InAu₂La₃Mg₃ (P-62m), (10-10) face, 6.5 Å thick film
functional: r2SCAN meta-GGA
DOS within ~0.2 eV of E_F: 1.040 states/eV per atom

Zr2AlSi2 (C2/c), (010) surface, 5.2 Å film
functional: HSE06 hybrid DFT
DOS within ~0.2 eV of E_F: 0.361 states/eV per atom

ScZrTe (P4/nmm), (001) surface, 7.9 Å film
functional: DFT (PBEsol)
DOS within ~0.2 eV of E_F: 1.650 states/eV per atom

AlPd₂LaMg (P4/nmm)
functional: WC
DOS within ~0.2 eV of E_F: 0.616 states/eV per atom

GeTe, (100) film, approximately 12 Å thick, with Cd on the outermost Ge sites
functional: DFT (PBEsol)
DOS within ~0.2 eV of E_F: 0.359 states/eV per atom

Ag₃Te (P6₃/mmc), (10-11) face, 10.6 Å thick film
functional: DFT (PBEsol)
DOS within ~0.2 eV of E_F: 0.188 states/eV per atom

Cu₈BaP₄ (P-1), (100) face, 10.1 Å thick film
functional: HSE06 hybrid DFT
DOS within ~0.2 eV of E_F: 0.286 states/eV per atom

rhombohedral Ni3Se2 (R32), (0001) surface, 9.5 Å film
functional: v2-sregTM
DOS within ~0.2 eV of E_F: 0.866 states/eV per atom

In₂Hf, (010) film, approximately 14 Å thick, with Al on the outermost In sites
functional: HSE06 hybrid DFT
DOS within ~0.2 eV of E_F: 0.287 states/eV per atom

Zr₂Mg (C2/m), (10-11) face, 8.2 Å thick film
functional: r2SCAN+SOC
DOS within ~0.2 eV of E_F: 1.181 states/eV per atom

Cu₇Ni₃ (C2/m)
functional: r2SCAN+rVV10
DOS within ~0.2 eV of E_F: 0.587 states/eV per atom

Au₂PdHf (Pmmn)
functional: DFT-LDA
DOS within ~0.2 eV of E_F: 0.401 states/eV per atom

In₂Zr, (001) film, approximately 14 Å thick, with Zn on the outermost In sites
functional: DFT (PBEsol)
DOS within ~0.2 eV of E_F: 0.552 states/eV per atom

SnCa₄P (P4/mmm), (101) face, 4.1 Å thick film
functional: r2SCAN meta-GGA
DOS within ~0.2 eV of E_F: 0.651 states/eV per atom

Co₂Sc₇Se₂ (Imm2), (010) face, 13.8 Å thick film
functional: HSE06 hybrid DFT
DOS within ~0.2 eV of E_F: 0.507 states/eV per atom

Al₃TaTi₂ (Cmmm)
functional: optB88-vdW
DOS within ~0.2 eV of E_F: 0.661 states/eV per atom

Mn₂CaNP (Cmcm), (100) face, 5.3 Å thick film
functional: HSE06 hybrid DFT
DOS within ~0.2 eV of E_F: 0.273 states/eV per atom
spin polarisation near the Fermi level: 36.54 %
maximum local spin moment: 3.345 μB

ZnCoY₂ (P4/mmm), (110) face, 7.2 Å thick film
functional: HSEsol
remark: doubtful
DOS within ~0.2 eV of E_F: 0.639 states/eV per atom

AlMn₂O₆ (P-31m), (10-10) face, 4.1 Å thick film
functional: r2SCAN meta-GGA
DOS within ~0.2 eV of E_F: 0.373 states/eV per atom
spin polarisation near the Fermi level: 100 %
maximum local spin moment: 2.561 μB

Pd₅V₂ (C2/c), (001) face, 3.5 Å thick film
functional: r2SCAN meta-GGA
DOS within ~0.2 eV of E_F: 0.753 states/eV per atom
spin polarisation near the Fermi level: 49.70 %
maximum local spin moment: 2.129 μB

TaNiGe (Pnma), (001) surface, 14.2 Å film
functional: r2SCAN+rVV10
DOS within ~0.2 eV of E_F: 0.710 states/eV per atom

Zn₂AgY₃ (P4/mmm), (110) face, 7.5 Å thick film
functional: r2SCAN meta-GGA
DOS within ~0.2 eV of E_F: 0.958 states/eV per atom

CuZrHfSi₄, (001) film, approximately 7 Å thick, indexed in the unit cell of the ordered structure
functional: HISS
DOS within ~0.2 eV of E_F: 0.275 states/eV per atom

Zn₂AuPd₆, (010) film, ~11 Å thick ({001} of the parent tetragonal lattice)
functional: HISS
remark: doubtful
DOS within ~0.2 eV of E_F: 0.304 states/eV per atom

In3Ga2Sn2 (C2/m)
functional: r2SCAN meta-GGA
remark: doubtful
DOS within ~0.2 eV of E_F: 0.408 states/eV per atom

ZnTi₈ (I4/mmm), (001) face, 3.9 Å thick film
functional: BEEF-vdW
DOS within ~0.2 eV of E_F: 1.148 states/eV per atom

Pu2Ni2In (P4/mbm), (100) surface, 3.5 Å film
functional: r2SCAN meta-GGA
remark: not the ground state
DOS within ~0.2 eV of E_F: 0.813 states/eV per atom
spin polarisation near the Fermi level: 46.84 %
maximum local spin moment: 5.413 μB

Ca2Pt2Cd, (010) film, about 9 Å thick, with Au for the outermost Pt
functional: DFT (PBEsol)
remark: doubtful
DOS within ~0.2 eV of E_F: 0.505 states/eV per atom

Ta5Ru, (010) film, about 14 Å thick ({110} on the underlying cubic axes), with Nb for the outermost Ta
functional: AM05
DOS within ~0.2 eV of E_F: 0.875 states/eV per atom

MoNb₂HfC₄ (C2/m)
functional: HSE12s
DOS within ~0.2 eV of E_F: 0.338 states/eV per atom

Zr4SnC2Sb (P-6m2)
functional: HSE06 hybrid DFT
DOS within ~0.2 eV of E_F: 0.412 states/eV per atom

Co₂Fe₆N (I4/mmm), (101) face, 4.1 Å thick film
functional: DFT (PBEsol)
DOS within ~0.2 eV of E_F: 1.030 states/eV per atom
spin polarisation near the Fermi level: -41.83 %
maximum local spin moment: 2.279 μB